## atomic O adsorbed on α-cristobalite SiO2(101) with 2.4 OSiMe3 and 2.4 OH per nm², coverage 0.61 per nm², reacted: CH3O (with CH3 from the surface, on Si)
HSE06-D3//r2SCAN+rVV10 results
remark: not checked against measurements; one of several forms of this termination; other products may be lower
reactive chemisorption energy, gas-phase reference (negative = exothermic): -5.51 eV

## XeF2 adsorbed on β-Si3N4(0001) with 6.0 NH2 and 6.0 NH per nm², coverage 0.67 per nm², reacted: split into Xe (unbound), F (unbound) and F (on Si), 2 Xe-F bonds opened
HSE06-D3//r2SCAN+rVV10 results
remark: not checked against measurements
reactive chemisorption energy, gas-phase reference (negative = exothermic): -3.08 eV

## SiCl4 adsorbed on bare Si(111), with adatoms and rest atoms (2×2), coverage 0.65 per nm², reacted: split into SiCl3 (on Si) and Cl (on Si), 1 Si-Cl bond opened
ωB97M-V//r2SCAN+rVV10 results
remark: the same calculation in r2SCAN+rVV10 missed its lab check; other products may be lower
reactive chemisorption energy, gas-phase reference (negative = exothermic): -2.65 eV

## tricarbonyl(2,3-dimethylbutadiene)ruthenium adsorbed on Ru(0001), with a quarter layer of O in hcp hollows (2×2), coverage 0.99 per nm², reacted: split into RuC8H10O2 (on Ru) and CO (on Ru), 1 Ru-C bond opened
r2SCAN+rVV10 results
remark: not checked against measurements; other products may be lower
reactive chemisorption energy, gas-phase reference (negative = exothermic): -3.83 eV

## AlMe2Cl adsorbed on bare diamond(100), with symmetric dimers (2×1), coverage 0.99 per nm², reacted: split into AlCH2Cl (on C), CH3 (on C) and H (on C), 1 Al-C and 1 C-H bonds opened
HSE06-D3//r2SCAN+rVV10 results
remark: the same calculation in r2SCAN+rVV10 missed its lab check; counts from the monomer, though the vapour can be largely dimers; other products may be lower
reactive chemisorption energy, gas-phase reference (negative = exothermic): -7.09 eV

## AlMe3 adsorbed on bare GaN(10-10), coverage 1.01 per nm², reacted: split into AlCH3 (on Ga and N) and 2 × CH3 (on Ga), 2 Al-C bonds opened
HSE06-D3//r2SCAN+rVV10 results
remark: not checked against measurements; counts from the monomer, though the vapour can be largely dimers; other products may be lower
reactive chemisorption energy, gas-phase reference (negative = exothermic): -3.57 eV

## ClF3 on Si0.5Ge0.5(100) with Si–OH and Ge–H on every dimer, arranged on alternate sides of the row, coverage 0.82 per nm², reacted: split into Cl (on Si) and 3 × F (on Si), 3 Cl-F bonds opened
rev-vdW-DF2//r2SCAN+rVV10 results
remark: not checked against measurements; one random arrangement of the alloy; other products may be lower
reactive chemisorption energy, gas-phase reference (negative = exothermic): -10.62 eV

## Cl2 on the bare surface of amorphous InGaZnO4, coverage 0.86 per nm², reacted: split into Cl (on Zn) and Cl (on O and Zn), 1 Cl-Cl bond opened
r2SCAN+rVV10 results
remark: not checked against measurements; one small patch, and a learned potential made the glass; other products may be lower
reactive chemisorption energy, gas-phase reference (negative = exothermic): -1.80 eV